Calculated properties

We ran r2SCAN+D3(BJ) on monoclinic La2GaSbTe6 [No. 8] and found that its mean distance between the gallium site and the 3 closest atoms is 2.612 Å.